Computed values

CuO (copper(II) oxide) (P42/mmc) | MACE-MPA-0 (machine-learned potential) | energy of formation: -0.7 eV per atom [experiment: CuO (tenorite, C2/c): formation enthalpy = -157.3 kJ/mol (298 K)]
ZnAl4 (R-3m) | PET-OMat-S (machine-learned potential) | energy of formation: 0.0 eV per atom